First-principles data

[DFT (r2SCAN)] Mg₅Sr(202̄1) surface (space group P6/mmm): workfunction = 3.35 eV
[DFT (r2SCAN)] ε-NbN (space group P63/mmc), (10-11) surface: workfunction = 3.95 eV; vs lab value: NbN (phase not stated): work function = 3.92 eV
[DFT (r2SCAN)] Co₂Fe₂Ge(011̄5) surface (space group R3̄m): workfunction = 4.72 eV
[DFT (r2SCAN)] Rh3Sn7 (space group Im-3m), (321) surface: workfunction = 4.47 eV
[DFT (r2SCAN)] GaGe₂Ir₂(0001) surface (space group P3̄m1): workfunction = 4.75 eV
[DFT (r2SCAN)] La2Pd4Al3 (space group Cmce), (101) surface: workfunction = 3.76 eV
[DFT (r2SCAN)] Bi₂Pd₅(201̄) surface (space group C2/m): workfunction = 4.34 eV
[DFT (r2SCAN)] NbW4 (space group C2/m), (010) surface: workfunction = 4.70 eV
[DFT (r2SCAN)] HfMoNb₂(210) surface (space group Fm3̄m): workfunction = 3.85 eV
[DFT (r2SCAN)] Fe₆Ge₆Zr(112̄0) surface (space group P6/mmm): workfunction = 4.09 eV
[DFT (r2SCAN)] Cu3Au-type InZr₃(110) surface: workfunction = 3.92 eV
[DFT (r2SCAN)] Fe2Co (space group Cmcm), (010) surface: workfunction = 4.95 eV
[DFT (r2SCAN)] ErGeMn(112) surface (space group Pnma): workfunction = 3.76 eV
[r²SCAN+rVV10] Al₇Ba₂Mg(112) surface (space group P4̄m2): workfunction = 3.57 eV
[DFT (r2SCAN)] Mo₈W(110) surface (space group I4/mmm): workfunction = 4.58 eV
[optB86b-vdW] HfSeTa(001) surface (space group P4/nmm): workfunction = 4.18 eV
[DFT (r2SCAN)] Nb3Cu2 (space group I4/mmm), (112) surface: workfunction = 4.14 eV
[DFT (r2SCAN)] Ca₃Cu₃Ga₈(001) surface (space group Immm): workfunction = 3.39 eV
[r²SCAN+rVV10] cubic perovskite BRh₃Sc(310) surface: workfunction = 4.51 eV
[DFT (r2SCAN)] Ga₇Ni₃(111) surface (space group Im3̄m), without spin polarization: workfunction = 4.26 eV
[DFT (r2SCAN)] Ga₃Gd(202̄1) surface (space group P6₃/mmc): workfunction = 4.01 eV
[DFT (r2SCAN)] CuEr₃Ge₃(001) surface (space group C2/m): workfunction = 4.39 eV
[DFT (r2SCAN)] Ge₂HfZn(112) surface (space group P4/nmm): workfunction = 4.47 eV
[RPBE] Co₂GeMn(331) surface (space group Fm3̄m): workfunction = 4.16 eV